According to PBEsol, HfZrN2 (space group P-6m2) has a cell volume per atom of 11.6 Å³ per atom.
According to vdW-DF-C09, orthorhombic AlAuSeTe (space group No. 25) (P = 2 GPa) has a cell volume per atom of 23.1 Å³ per atom.
At the PET-OMAD-S (machine-learned potential) level, orthorhombic CdMg3S2Se2 (space group No. 35) shows a cell volume per atom of 24.8 Å³ per atom.
At the PET-OMat-S (machine-learned potential) level, cubic Mo3NTl (space group No. 221) shows a cell volume per atom of 14.8 Å³ per atom.